First-principles data

We ran rev-vdW-DF2 on the band of the antisymmetric C-H stretch of CH3 bonded to N (2 modes per cell) at the reacting site before the step NMe2* → MeN=CH2* + H* (earlier: NMe2 is adsorbed alone) on clean Ru(0001) surface (1.0 nm² supercell) (remark: such values missed their lab check in r2SCAN+rVV10) and found that its mean harmonic wavenumber weighted by IR intensity is 2950 cm⁻¹.
When a gain peak (mostly the C-H stretch of CH bonded to two C and Ru) in the infrared difference spectrum (after less before, reacting groups only, field normal to the surface, 20 cm-1 line width) of the step O-H* + Ru(EtCp)(dmpd) → O-Ru(dmpd)* + EtCpH (dmpd = 2,4-dimethylpentadienyl) on (101)-oriented alpha-cristobalite SiO₂ with 4.9 Q3 Si-OH surface sites per nm² (1.6 nm² supercell) is calculated with r2SCAN+rVV10 (remark: such values missed their lab check in r2SCAN+rVV10; the product may have lower forms), the harmonic frequency is 3114 cm⁻¹.
We ran RPBE on the C–Al complex (C_Ge–Al_Ge) in diamond-cubic germanium (Fd-3m, no. 227) (at the measured lattice, charge -1, C3v symmetry, local vibrational mode: the 2nd highest of 4, 2-fold degenerate) and found that its harmonic wavenumber for a supercell of 64 lattice sites with single-k-point sampling is 528 cm⁻¹.
We ran HSE06 at r2SCAN's lattice on interstitial Li in zinc-blende GaAs (F-43m) (charge +1, Td symmetry, local vibrational mode: the only one, 3-fold degenerate) and found that its harmonic wavenumber for a supercell of 64 lattice sites with single-k-point sampling is 361 cm⁻¹.